DFT results

formula & symmetry & theory & remark & B/G ratio & v$_l$ [km s⁻¹] & S-wave velocity V$_S$ [km s⁻¹] & Debye sound velocity v$_D$ [km s⁻¹] & Debye temp. [K] & amorphous limit of the lattice thermal conductivity [W m⁻¹ K⁻¹] \\
\hline
Al$_2$MgS$_4$ & Pnma & r2SCAN meta-GGA & - & 1.85 & 6.94 & 3.89 & 4.33 & 481 & 1.1 \\
Y6Pt13Al4 & Im-3m & r2SCAN meta-GGA & metallic, and in good metals electrons carry most of the heat & 2.51 & 4.42 & 2.25 & 2.53 & 284 & 0.71 \\